When the elementary step MoO2Cl2* → MoO2Cl* + Cl* on CH3-covered Mo(321) with 7.2 preadsorbed CH3 per nm² (simulation cell of 1.11 nm² in the surface plane) is calculated with rev-vdW-DF2 (remark: this method missed its lab check on clean surfaces' barriers; the layer rearranges into a higher form than its reference, and a lower one may exist; the barrier may be too high, as the path starts above the reactants' lowest state; the search may have missed a lower arrangement of the layer; no saddle was found on the path), the energy of the proposed path's top above the adsorbed reactant is 0.50 eV.